DFT results

Compound; System; Method; Remark; Mean IE of the two faces [eV]; EA (average of both surfaces) [eV]; Computed band gap Eg (counting any surface states) [eV]
free-standing HfO₂ slab (parent phase: non-polar orthorhombic Pbcn, orientation: (101), cation layers: 8); orientation given in the axes of a 4.9 × 5.7 × 5.2 Å cell, both faces clean; HSE06 on r2SCAN+rVV10 geometries; "not checked against measurements; the k-mesh can miss a band edge"; 7.50; 2.09; 5.41